Calculated properties

monoclinic ReBa₂H₇ in #8 by vdW-DF-cx → calculated E_g (direct) 1.638 eV